First-principles data

formula, symmetry, case, measured, theory, result
Ca4Bi2O, I-42d, -, -, HSE06 with spin-orbit coupling, difference between the direct and fundamental band gaps (HSE06+SOC) 0.16 eV; SOC-induced band gap narrowing (HSE06) 0.32 eV
As4Ba2NbO2Ti3, Cmmm, -, -, r2SCAN meta-GGA, mean atomic volume 20.5 A^3/atom
CaHf2N3, C2/m, -, -, r2SCAN meta-GGA, net magnetic moment μ 0.00 μB/atom
α-Na2S2, P-62m, (11-20) surface, -, r2SCAN+rVV10, surface energy per unit area 0.42 J m⁻²
Co2O6Sr3, C2/m, -, -, r2SCAN+U, bulk modulus B 115 GPa
Tl2Ti2O7, Fd-3m, -, -, r2SCAN+U, net magnetic moment μ 0.00 μB/atom
CuGaO6Sc2Zn, P2_1/m, -, -, r2SCAN meta-GGA, modulus of rigidity 51 GPa; Young's modulus E 138 GPa
TlLaSc7In7F48, R3, -, -, r2SCAN0, mean atomic volume 16.2 A^3/atom
Fe2Ge2La, I4/mmm, compare: mixture, -, RPBE against the same mixture relaxed again, RPBE energy relative to the mixture of competing phases 16 meV per atom
K2NiF4-type Ca2O4Si, -, -, "Ca2O4Si (β, P21/c): density 3.2 g/cm³", r2SCAN meta-GGA, ρ 3.86 g/cm^3; energy above the convex hull of competing phases 153 meV per atom; cohesive energy 6.06 eV atom⁻¹
CoGeZn, P4/nmm, -, -, r2SCAN meta-GGA, mean atomic volume 13.7 A^3/atom
Nb2S4V, Pnnm, -, -, r2SCAN meta-GGA, bulk modulus B 102 GPa
BRh, P6_3/mmc, (11-23) facet, -, r2SCAN meta-GGA, surface energy per unit area 2.15 J m⁻²
MgPt2Ti, I4/mmm, -, -, r2SCAN meta-GGA, net magnetic moment μ 0.00 μB/atom
Mn2SiO4, Pnma, -, -, r2SCAN+U, net magnetic moment μ 0.00 μB/atom
Ni7PdSi8, P-1, "(10-1) facet, without spin polarization", -, r2SCAN meta-GGA, surface energy per unit area 1.82 J m⁻²